Computed values

When La3Zn2Sn2 (Immm) is calculated with r2SCAN, the bulk modulus is 58 GPa.